Al at the [0001]-tilt Σ7 (21-30) symmetric grain boundary in hcp Ru, substituting for Ru, 3.28 solute atoms per nm² by r²SCAN -> shortest aluminum-ruthenium distance 2.67 Å, Bader charge of the Al solute 1.73 e, expansion normal to the boundary relative to the clean boundary 0.06 Å
Si(100)-(2×1):F with one F on each dimer atom, etch step (*Ge)2(*SiF)SiF + HF(g) → (*Ge)2SiF2 + *SiHF (HF breaking the Si-Si dimer bond; Ge in place of two of the site's Si neighbours), 1.18 nm² cell by transition-state theory on RPBE//r²SCAN+rVV10 (remark: r2SCAN+rVV10 missed its lab check on barriers) -> log10 of the rate in s⁻¹ at which a free site reacts over the barrier with the gas at 1 Torr, 25 °C -22.0, log10 of the rate in s⁻¹ at which a free site reacts over the barrier with the gas at 1 Torr, 250 °C -11.2, log10 of the rate in s⁻¹ at which a free site reacts over the barrier with the gas at 1 Torr, 600 °C -5.3
gas-phase reaction ScCp2(OH) → ScCp2 + OH by a collision-limit estimate on PBE0-D3(BJ) (remark: not checked against measurements) -> upper bound on log10(k∞/s⁻¹) at 200 °C -33.8, upper bound on log10(k∞/s⁻¹) at 300 °C -24.8, upper bound on log10(k∞/s⁻¹) at 400 °C -18.6
CoAl [Pm-3m], Cl trapped at a vacancy of Al, Cl next to 8 Co and 1 Al by r²SCAN+rVV10 on rescaled r²SCAN geometries (remark: not checked against measurements; run without spin, though r2SCAN would give the crystal moments; the small cell strains the interstitial, raising its energy) -> binding energy of interstitial chlorine to the vacancy excluding ZPE (positive for attraction) 5.61 eV, Eb(Cl–vacancy) for interstitial Cl (positive = bound, incl. r²SCAN ZPE) 5.65 eV
amorphous HfO2 with 6.7 OH per nm², reaction O-[C8H11O2Si]* + Hf(NMe2)4 → O-Hf(NMe2)3* + [C8H11O2Si]NMe2* (Hf(NMe2)4 = tetrakis(dimethylamido)hafnium) at a full inhibitor layer of trimethoxy(phenyl)silane (bound by SiPh(OMe)3 + H* → SiC8H11O2* + CH4O; 2.5 per nm²), 1.19 nm² cell by optB88-vdW//r²SCAN+rVV10 (remark: not checked against measurements; from a constrained structure, not a true saddle; one patch of a glass that a learned potential made) -> ΔE‡ relative to the separated reactants 3.42 eV, barrier height measured from the adsorbed state 4.52 eV
wurtzite GaN [P63mc], Sc on Ga's site next to a vacancy of Ga, net spin 1 μB at charge -2 and 0 μB at charge -3 by DD-r²SCAN -> mass-weighted displacement ΔQ between charge states -2 and -3 1.67 amu^½ Å, max. atomic displacement, -2/-3 0.10 Å
missing oxygen atom in an amorphous InGaZnO4 network quenched at 270 K/ps, 168-atom sample no. 1, Fermi level at the conduction band minimum, against ½O2 by HSE06 (relaxed in HSE06) (remark: a learned potential made the glass; not checked against measurements; corrected for the glass's own relaxation) -> minimum formation energy among the sites for charge +2 2.30 eV
amorphous Si3N4 surface with 4.3 NH2 and 4.3 NH groups per nm², surface N atom (bonded to 2 H and Si, and to Hf of the adsorbate; donating 2 H bonds to N; 0.8 Å below the adsorbate-free surface's top heavy atom) beside intact adsorbed Hf(NMe2)4, coverage 0.86 per nm² by r²SCAN+rVV10 (remark: one small patch, and a learned potential made the glass; the surface is metastable, as it has a lower form; a bond of the surface opens) -> smallest bonded N–H distance 1.02 Å, N-H bond length (max) 1.05 Å, d(N–Si) 1.76 Å, interatomic distance of the N-Hf bond (substrate to adsorbate) 2.33 Å, shortest donated H···N hydrogen-bond length 1.76 Å
gas-phase dissociative electron attachment e⁻ + α-terpinene → C10H15⁻ (SMILES C[C](C)C1=CC=C(C)CC1) + H, parent molecule: 1-isopropyl-4-methyl-1,3-cyclohexadiene by CCSD(T)//ωB97X-D3(BJ) (remark: not checked against measurements) -> thermodynamic threshold energy at 0 K 2.77 eV
amorphous Al2O3 with an OH density of 7.2 per nm², holding the product of O-H* + MoOCl4 → O-MoOCl3* + HCl, H2 adsorbed, 1.11 nm² cell, gas at 10 Pa by transition-state theory on ωB97M-V//r²SCAN+rVV10 (remark: not checked against measurements; one patch of a glass that a learned potential made; the slab has a lower form) -> log10 of the equilibrium fractional coverage by the intact molecule at 250 °C, ignoring reactions -8.0
reaction Si2H6* → SiH3SiH2* + H* on Si-terminated tetragonal MoSi2(112) precovered with 4.0 N(CH3)2 per nm², 1.24 nm² cell by harmonic transition-state theory on RPBE//rev-vdW-DF2 (remark: the barrier may be too high, as the path starts above the reactants' lowest state; the saddle is mainly another motion than the bond's breaking; the reactant is unbound in this method, so this means little) -> log10 kf(200 °C) in s⁻¹ -10.6, log10 kf(300 °C) in s⁻¹ -6.9, log10 kf(400 °C) in s⁻¹ -4.3
formation of Ru* and cyclo[CH2CHCHCHCHCH]* from Ru(cyclo[CH2CHCHCHCHCH])* on the RuAl(100) surface terminated by Al atoms by rev-vdW-DF2 (remark: this method missed its lab check; DFT didn't follow the whole path) -> ETS − EIS, with the adsorbed reactant as initial state 2.27 eV